Simulation summary

- Pd2Si [P-62m], (0001) surface, outer planes as cut: Pd3Si2/Pd3Si/Pd3Si2/Pd3Si at depths of 0.0/1.7/3.5/5.2 Å: r2SCAN+rVV10//rev-vdW-DF2 (remark: not checked against measurements) vacuum work function 4.52 eV; vs experimental value: Pd2Si (P-62m): work function 5.1 eV
- wz-AlN:In,La with 4.17% In and 4.17% La as percentages of all cation sites, cell and ions relaxed to zero stress, one Al$_{44}$In$_2$La$_2$N$_{48}$ SQS cell, single ferroelectric domain: DFT (LDA) (remark: the same calculation in r2SCAN+rVV10 missed its lab check) d33 piezoelectric coefficient 6.6 pm/V, d31 piezoelectric coefficient -2.9 pm/V, d15 piezoelectric coefficient -4.7 pm/V, clamped-film piezoelectric coefficient d33,f along c 4.70 pm/V
- WO3 [P21/c], Cl on O's site, on the 4e site with 2 W neighbours at a mean 1.97 Å: DD-RSH-CAM d$_{NN}$(Cl–W) at q = +1 2.36 angstrom, off-center displacement of Cl (charge state +1) 0.66 angstrom, d$_{NN}$(Cl–W) at q = 0 2.37 angstrom, off-center displacement of Cl (charge state 0) 0.68 angstrom
- gas-phase dissociation SiMe3(OMe) → SiMe2(OMe) + CH3: PBE0-D3(BJ)//ωB97X-D3(BJ) (remark: not checked against measurements) bond dissociation energy (BDE) at 0 K 3.83 eV
- β-Si$_3$N$_4$(0001) (6.0 OH/nm², 6.0 NH/nm²), ordered monolayer of the silanetriol C11H26O4Si (O-H* + R-Si(OH)3 → O-Si(OH)2R* + H2O, R = 11-hydroxyundecyl), areal density 2 nm⁻², 1-molecule supercell: rev-vdW-DF2 (remark: the silanes aren't cross-linked) tail gauche bond count 0 per cell, average number of bonds formed with the substrate 1 per molecule, adsorbate–substrate bond distance r(Si–O) 1.69 angstrom
- reaction BiF$_5$(g) → BiF$_4$(g) + F(g): PBE0-D3(BJ)//ωB97X-D3(BJ) (remark: not checked against measurements) bond dissociation energy (BDE) at 0 K 2.32 eV
- freestanding polar orthorhombic (Pmn2_1) HfO$_2$ (100) slab with 3 cation layers, indexed with a = 3.4 Å, b = 5.1 Å, c = 3.8 Å, no adsorbates: r2SCAN+rVV10 (remark: not checked against measurements; it may have no barrier to the lower form; only metastable) cation layer 1 effective coordination number (layers numbered from the surface, mean of top and bottom) 4.9, cation layer 2 effective coordination number (layers numbered from the surface, mean of top and bottom) 5.4
- twofold-coordinated N with a dangling bond (bonded to two Si) near Si$_3$N$_4$/GaN interfaces on polar GaN faces, 3.3 Å into the amorphous Si3N4 from interface 2, the N face, (000-1), of GaN against Si3N4, total charge 0, reaction: N-H → bare N + H on a nearby anion: RPBE (remark: one path at one site in one model; not checked against measurements) barrier height for the reverse reaction 0.35 eV
- chlorine-passivated (2×1) reconstruction of the silicon (001) surface, outside the reaction site, reaction SiCl2(g) → SiCl2* (addition to dangling bonds; the Si atom bridges the two sites) at the two atoms of one dimer (bare Si and bare Si), 2.36 nm² surface cell: transition-state theory on RPBE//r2SCAN+rVV10 (remark: r2SCAN+rVV10 missed its lab check on barriers; a barrierless path may exist; a lower path may exist; the saddle may be that of another motion) log₁₀ of the first-order rate constant for reaction from the adsorbed state, in s⁻¹, at 400 °C 11.9, log₁₀ of the first-order rate constant for reaction from the adsorbed state, in s⁻¹, at 600 °C 12.2, log₁₀ of the first-order rate constant for reaction from the adsorbed state, in s⁻¹, at 800 °C 12.3, log₁₀ of the first-order rate constant for reaction from the adsorbed state, in s⁻¹, at 1000 °C 12.4
- amorphous mixed oxide of indium, gallium and zinc in the atomic proportions 1:1:4, Zn atom (neighbours O at 1.97, 1.98 and 2.02 Å; H at 1.63 Å; nearest metal Zn at 2.63 Å; 1.63 Å from the defect) at an O vacancy holding two H (charge 0; as two H on metals; the missing O was bonded to 1 In and 3 Zn; nearest metals Zn at 1.9 Å, Zn at 2.1 Å, Zn at 2.3 Å, In at 2.6 Å and Zn at 3.1 Å): HSE06 on r2SCAN geometries (remark: such values missed their lab check; a learned potential made the glass) nuclear quadrupole coupling constant C_Q of ⁶⁷Zn 20.4 MHz, η (EFG) 0.11
- gaseous Ge(OH)2, name: dihydroxogermanium: binary-encounter-Bethe (BEB) theory on Hartree-Fock orbitals with an ωB97M-V threshold (remark: not checked against measurements) peak total electron-impact ionisation cross-section 6.54 Å², energy of the electron-impact ionisation cross-section maximum 82 eV
- tetragonal Al$_8$CaCu$_4$ [I4/mmm, No. 139], r2SCAN lattice parameters and atomic positions: DFT-PBEsol average Fermi velocity 7.71 ×10⁵ m/s
- amorphous SiO$_2$ surface with 4.1 OH groups per nm², band of the O-H stretch of hydrogen-bonded OH bonded to Si (the 2nd highest in wavenumber of 3 such; one mode per cell) at the reacting site before the step O-H* + HfCl4 → O-HfCl3* + HCl, cell area 1.5 nm²: DFT-PBEsol (remark: one small patch, and a learned potential made the glass) mean internuclear distance r of the bonds taking part in the stretch 0.994 angstrom
- F interstitial in amorphous In-Ga-O (In:Ga = 1:1), site occupied as fluoride at defect charge -1, In cations 2.22, 2.35 and 2.53 Å from F, electron chemical potential at the CBM, ½F$_2$ reference state: DFT-r2SCAN (remark: a learned potential made the glass; not checked against measurements; one site in one model) energy required to form the defect in charge state -1 -2.79 eV
- H$_2$O$_2$-mediated Y–O bond scission in the Y$_2$O$_3$ model cluster YCl$_2$(H$_2$O)-OY(OH)$_2$(H$_2$O) in water without cleavage of the etchant's O–O bond, 3 added explicit waters, c(etchant) = 1 mol/L, via initial addition of the new group to the metal: ωB97M-V/SMD//B3LYP-D4 (remark: this method missed its lab check; includes the metal's uptake of water; the metal may hold too few waters; forms with a further bridge, which can be much lower, were left out) ΔE$_{el}$(separated reactants → reactant complex) -164.0 kJ/mol, electronic energy ΔE of the first TS (formation of the yttrium-oxygen bond) with the isolated reactants as zero -134.8 kJ/mol, first-intermediate electronic energy (after the metal binds a new group other than water, before bond cleavage) referenced to the reactants at infinite separation -164.7 kJ/mol, ΔE(TS2, H transfer) relative to separated reactants -156.5 kJ/mol, E$_{el}$(INT2) − E$_{el}$(separated reactants) with the bond intact and a new non-H2O ligand on the metal -185.9 kJ/mol, electronic energy of the third transition state (2 hydrogen transfers) with respect to the isolated reactants -140.9 kJ/mol
- gas-phase ion-pair formation e⁻ + Hmmp → CH3OCH2C(CH3)OH⁺ + CH3⁻ + e⁻, parent molecule: 1-methoxy-2-methyl-2-propanol: r2SCAN-D4//ωB97X-D3(BJ) (remark: not checked against measurements) thermochemical reaction threshold ΔE(0 K) 9.35 eV